Calculated properties

When gaseous AuMe(NH3) (name: ammine(methyl)gold) is calculated with B2GP-PLYP-D3(BJ)//ωB97X-D3(BJ) (remark: not checked against measurements), the IE_v is 8.55 eV and the adiabatic ionisation energy is 8.44 eV.
We ran PBE0-D3(BJ)//ωB97X-D3(BJ) on the gas-phase insertion SiBr4 + SiCl2 → SiBr3SiBrCl2 and found that its ΔH of reaction at 298 K is -169.8 kJ/mol.
When the 180° domain wall on (010) in polar orthorhombic (Pca21) HfO₂ (tetragonal motif and polar-layer registry both preserved, strains ε_aa = -3% and ε_bb = 0% transverse to the polarization) is calculated with LDA on r2SCAN+rVV10 geometries (remark: not checked against measurements), the domain wall formation energy (DWE) is 402.3 mJ/m² and the energy barrier for collective wall migration by one step (O remains in its cation tetrahedron) is 69.1 mJ/m².
When the addition channel of the gas-phase WOCl₄ + BH₃ reaction leading to WH(BH₂O)Cl₄ is calculated with ωB97X-D3(BJ), the ΔS_TS (298 K, 1 bar, singlet, step 1 of 2, vs. separated reactants) is -127.4 J/(mol K) and the zero-point correction to the barrier measured from the separated reactants for step 1 of 2 on the singlet pathway is 9.6 kJ/mol.
When an O atom (bonded to 4 In at 2.16 to 2.23 Å) in amorphous In-Ga-Zn oxide (In:Ga:Zn = 3:1:2) (defect-free, quenched sample 6) is calculated with DFT-r2SCAN (remark: such values missed their lab check; a learned potential made the glass), the ¹⁷O quadrupolar coupling constant C_Q is 2.85 MHz and the asymmetry η_Q of the quadrupole coupling tensor is 0.66.
When the reaction NH2* + aniline → NHPh* + NH3 on Si(100)-(2×1), with one NH2 and one H on each dimer, and every NH2 on the same side of the row (1.18 nm² cell) is calculated with ωB97M-V//r2SCAN+rVV10 with a CCSD(T) cluster correction (remark: not checked against measurements), the ΔE, separated reactants → adsorbed products is -0.70 eV, the overall reaction energy, separated reactants to separated products is -0.30 eV and the desorption energy of the gaseous by-product is 0.40 eV.
We ran ωB97M-V/SMD//B3LYP-D4 with no outer waters on aqueous [VO2(H3PO4)(H2O)3]⁺ (distorted octahedral, singlet, ligand bound by 1 phosphoryl O, protonated at phosphoryl O ×3; ligand, in any protonation state: phosphate) and found that its Wiberg bond order from V to the ligand's phosphoryl O is 0.43, its minimum V=O Wiberg bond order is 1.84, its largest V=O Wiberg bond index is 1.96, its smallest Wiberg bond order among the V–OH2 bonds is 0.11 and its highest Wiberg bond index (WBI) between V and a coordinated water molecule is 0.33.
When interstitial Cu in β-Ga₂O₃ (q = +1, w/o free-carrier scattering, directional avg.) is calculated with HSE06 (partly with r2SCAN force constants) + T-matrix and Boltzmann transport (remark: the same calculation in r2SCAN missed its lab check on dopants that give free carriers; the defect's scattering is probably a little low), the defect concentration for a 10% reduction in lattice thermal conductivity at 300 K is 5.7e+19 cm⁻³.
When the reaction [C2F3O2]* + MoCl5 → Cl* + [C2F3O2]MoCl4 at a full inhibitor layer of CF3COOH (bound by CF3COOH + OH* → C2O2F3* + H2O; 3.4 per nm²) on OH-terminated amorphous SiO₂ (4.1 OH nm⁻²) (1.45 nm² supercell) is calculated with rev-vdW-DF2//r2SCAN+rVV10 (remark: not checked against measurements; one patch of a glass that a learned potential made; the slab has a lower form), the saddle-point energy relative to the isolated reactants is 1.28 eV, the reaction barrier from the adsorbed state is 1.76 eV, the ΔE, separated reactants → adsorbed products is 0.12 eV and the overall reaction energy, separated reactants to separated products is 0.17 eV.
We ran DFT-r2SCAN on an O atom (neighbours In at 2.07 Å (which has 6 O), In at 2.09 Å (5 O), In at 2.11 Å (5 O); 2.71 Å from the defect) at interstitial H (charge -1; as H on metal; nearest metals In at 2.0 Å, In at 2.0 Å, In at 2.6 Å, In at 2.8 Å and In at 3.4 Å) in In₂O₃ in the amorphous state (remark: not checked against measurements; a learned potential made the glass; usually not the lowest form at this charge; without the cell's charged background, about 0.2 eV higher per unit of positive charge; with the core hole its sign may differ) and found that its initial-state oxygen 1s core-electron binding energy minus its mean value in the film without defects is -0.81 eV and its defect-induced initial-state shift in the O 1s binding energy of the same atom is -0.26 eV.
When O-deficient, Sr-doped monoclinic Hf₀.₅Zr₀.₅O₂ (P21/c), 3.12% of cation sites holding Sr and 1.56% of O sites empty for charge neutrality (-3% biaxial strain relative to the polar phase's (001) plane, lowest-energy orientation for this phase, one Zr₁₆Hf₁₅SrO₆₃ SQS cell) is calculated with r2SCAN+rVV10, the Bader charge of Sr (average) is 1.58 e, the Bader charge of Hf (average) is 2.71 e, the Bader charge of Zr (average) is 2.67 e and the Bader charge of O (average) is -1.35 e.
When bis(tert-butylimido)bis(dimethylamido)molybdenum adsorbed on a full inhibitor layer of acetylacetone (enol) (bound by Hacac + OH* → C5H7O2* + H2O; 3.6 per nm²) on OH-terminated amorphous Al₂O₃ (7.2 OH nm⁻²) (1.11 nm² supercell) is calculated with transition-state theory on HSE06-D3(BJ)//r2SCAN+rVV10 (remark: not checked against measurements; crowded by its periodic images; one patch of a glass that a learned potential made; the slab has a lower form; with estimated vibrations), the decadic logarithm of the molecular desorption rate constant in s⁻¹ at 150 °C is 11.0 and the decadic logarithm of the molecular desorption rate constant in s⁻¹ at 250 °C is 12.7.
We ran RPBE on rescaled r2SCAN geometries on an extra O atom in amorphous Ti37Al27C36 (in one cell, at the most stable site, with nearby atoms Al 1.75, Al 1.77, Al 1.83 Å away, without zero-point energy) (remark: not checked against measurements; a learned potential made the glass) and found that its solution energy per atom at the most stable site relative to triplet O₂ gas is -4.35 eV.
When tetragonal (P42/nmc) HfO2 with Gd on 12.5% of the cation sites and compensating vacancies on 3.12% of the O sites (stress-free, one quasi-random Hf28Gd4O62 cell) is calculated with r2SCAN+rVV10 (remark: the tetragonal cell is distorted, and is tetragonal only on average; the cell is held, and may deform if free), the effective polar optical phonon frequency is 217 cm^-1.
When TiO₂ (rutile) ((101) film at +2% biaxial strain, space group P1, the ideal rutile cell's axes) is calculated with r2SCAN+rVV10 (remark: not checked against measurements; its symmetry isn't settled), the unit cell parameter a is 4.638 angstrom, the b-axis length is 4.676 angstrom, the length of lattice vector c is 2.940 angstrom, the volume per formula unit is 31.86 Å3 and the maximum absolute deviation of the lattice angles α, β, γ from 90° is 1.6 °.
When the MoO₂⁻ + OH dissociation channel of gas-phase MoO₂(OH)⁻ is calculated with ωB97M-V//ωB97X-D3(BJ) (remark: not checked against measurements), the dissociation energy at 0 K is 4.75 eV.
When a Si vacancy with added 4 H near the interface of nitrided SiO2 on 4H-SiC(11-20) (site 2.2 Å into 4H-SiC from slab interface 1) is calculated with DFT-r2SCAN (remark: one site in one model; a nearby site is lower; a lower state of another sort isn't counted; not checked against measurements), the binding energy (positive if bound) relative to 4 separate atoms of interstitial H 6.8 Å into the 4H-SiC (Fermi level at the CBM of 4H-SiC) is 9.78 eV.
We ran DFT-HSE06 on N-site Ge in wurtzite AlN (overall spin moment 0 μB when the defect charge is +5, 1 μB when it is +4) (remark: one charge is never the lowest (negative U); an unsure charge correction; such values missed their lab check) and found that its lattice relaxation energy in charge state +5, starting from the relaxed structure of charge state +4 is 1.85 eV and its lattice relaxation energy in charge state +4, starting from the relaxed structure of charge state +5 is 1.41 eV.
We ran LAK on r2SCAN geometries on an O atom (bonded to 2 Ga and 1 Zn at 1.85 to 2.04 Å) (the lower in coupling of 2 such) in non-crystalline In–Ga–Zn oxide with [In]:[Ga]:[Zn] = 1:3:2 (quenched sample no. 7, free of defects) (remark: such values missed their lab check; a learned potential made the glass) and found that its ¹⁷O quadrupolar coupling constant C_Q is 3.84 MHz.
When gaseous Zn(SiMe3) (name: (trimethylsilyl)zinc) is calculated with CCSD(T)//ωB97X-D3(BJ) (remark: not checked against measurements), the IE_v is 6.27 eV, the adiabatic ionisation energy is 5.96 eV, the vertical electron affinity is 0.62 eV, the AEA is 0.91 eV and the vertical photodetachment energy of the anion is 1.14 eV.
We ran PBEsol on r2SCAN geometries on Ir on Ta's site in amorphous Ta2N (mean over sites) (remark: not checked against measurements; a learned potential made the glass; some hops don't start from their lowest state; some hops differ from the host atom's; only 2 sites gave a value; sites were chosen for an easy hop of the host's atom) and found that its binding energy to a neighboring Ta vacancy (positive = attractive) is 0.38 eV.
When the gas-phase DEA reaction SiCl₃(SH) + e⁻ → SiCl₂(SH) + Cl⁻ is calculated with CCSD(T)//ωB97X-D3(BJ) (remark: not checked against measurements), the thermodynamic threshold (T = 0 K) is 1.11 eV.
When one CH4 molecule on free-standing pristine graphene is calculated with RPBE-D3(0) on r2SCAN+rVV10 geometries (remark: r2SCAN+rVV10 missed its lab check on the few such cases measured), the E(physisorbed system) − E(clean surface) − E(free adsorbate) is -0.141 eV.
We ran r2SCAN+rVV10//rev-vdW-DF2 on RuO₃(a) → RuO₂(a) + O(a) on the Ru(0001) facet (remark: this method puts whole depositions too far uphill) and found that its energy change of the surface reaction, each species adsorbed on its own is -0.84 eV.
When near-interfacial V_O (N added) in HfO₂/Si(001) (0.3 Å into the amorphous HfO2 from interface 1, the upper (001) face of Si against HfO2) is calculated with HISS (remark: one site in one model; the defect moves or rebonds away from this site; a nearby site is lower; includes a wider rearrangement of the stack; not checked against measurements), the dissociation energy to release a free N atom with the Fermi level at the VBM of Si (positive if bound) is 7.47 eV and the E_bind (isolated N atom reference, E_F = E_V + E_g/2 of Si, > 0 if bound) is 6.77 eV.
When an intermediate in the gas-phase ligand-exchange reaction Al(C₂H₅)₃ + AlH₃ → AlH(C₂H₅)₂ + AlH₂(C₂H₅) (2S+1 = 1, both reactant-side and product-side bonds present) is calculated with PBE0-D3(BJ)//ωB97X-D3(BJ) (remark: not checked against measurements), the enthalpy change from the free reactants at 298 K is -130.6 kJ/mol.
We ran DFT-r2SCAN on an In atom (bonded to 5 O; 3.24 Å from the defect) at interstitial H (charge -1; as H on metal; nearest metals Ga at 1.6 Å, Zn at 2.1 Å, Zn at 3.0 Å, In at 3.2 Å and Zn at 3.3 Å) in non-crystalline In–Ga–Zn oxide with [In]:[Ga]:[Zn] = 1:1:2 (remark: not checked against measurements; a learned potential made the glass; usually not the lowest form at this charge; includes a lasting rearrangement of the glass; without the cell's charged background, about 0.2 eV higher per unit of positive charge; with the core hole its sign may differ) and found that its initial-state indium 1s core-electron binding energy minus its mean value in the film without defects is -0.03 eV and its defect-induced initial-state shift in the In 1s binding energy of the same atom is -0.08 eV.
We ran spin-polarized r2SCAN+rVV10 on geometries relaxed without spin on a shorted capacitor of polar (Pca21) Hf0.5Zr0.5O2 (001) between Ti-ended TiN(111) electrodes (8 cation planes thick, ordered alloy, rock-salt TiN strained to fit the film, abrupt single-domain model, polarization counted from cubic fluorite, with 1/2 N added for each outermost cation at its top interface, at the top electrode) (remark: the same calculation in r2SCAN+rVV10 missed its lab check; a band edge is near the Fermi level in r2SCAN+rVV10, so carriers may spill into the film; includes any change in the interface's bonding) and found that its change in the interfacial barrier E_C − E_F on ferroelectric switching (P away from minus toward the electrode) is 0.78 eV.
We ran PBEsol + Boltzmann transport with a constant mean free path on CuAu-type NaBi (after r2SCAN structural relaxation) (remark: the same calculation in r2SCAN missed its lab check; without dispersion, so weakly bound layers or chains may lie too far apart; the lattice has imaginary phonons at 295 K in one or more functionals; a component's sign depends on the scattering that is assumed; so anisotropic that a polycrystal's value can lie far from the mean) and found that its ordinary R_H at 295 K (H ∥ a, low-field limit, negative if electron-like) is 2.55 ×10⁻¹⁰ m³/C, its low-field ordinary Hall coeff. (295 K, B ∥ c, n-type negative) is 0.051 ×10⁻¹⁰ m³/C and its ordinary ⟨R_H⟩ (295 K, B → 0, orientation average) is 1.72 ×10⁻¹⁰ m³/C.
When In-site W in InGaZnO₄ [No. 10] (cation-ordered structure, In site coordinated by 6 O, average distance 2.19 Å, total magnetic moment 1 μB for q = +2 and 2 μB for q = +1) is calculated with r2SCAN + one-dimensional multiphonon theory with HSE06 coupling (remark: one charge would lose its carrier to a band; from an extrapolated curve; other routes probably dominate; such values missed their lab check badly, and real capture can be far faster), the electron capture cross section by direct multiphonon emission at 300 K for the defect in charge state +2 is 7.5e-18 cm².
When the gas-phase dissociation IrMe(CO)3 → Ir(CO)3 + CH3 is calculated with ωB97M-V//ωB97X-D3(BJ) (remark: not checked against measurements), the ΔE_diss(0 K) is 2.86 eV.
When the reaction CuCl(OH)(g) + e⁻ → Cu(OH)⁺(g) + Cl(g) + 2e⁻ is calculated with ωB97M-V//ωB97X-D3(BJ) (remark: not checked against measurements), the thermodynamic threshold (T = 0 K) is 12.31 eV.